Calculated properties

Co3Ni2Cu (P-3m1, trigonal) by WC -> density of states N(E) averaged over approximately E_F ± 0.4 eV 1.068 states/eV per atom, spin polarization around the Fermi energy -60.55 %, highest spin magnetic moment among all atomic sites 1.653 μB
ZrPbH3 (Cmcm, orthorhombic) by PBEsol -> density of states N(E) averaged over approximately E_F ± 0.4 eV 0.223 states/eV per atom